DFT results

ωB97M-V//ωB97X-D3(BJ) predicts that the RuH(PF3)4⁺ + H dissociation pathway of isolated RuH2(PF3)4⁺ (remark: not checked against measurements) has a 0 K dissociation energy of 1.47 eV.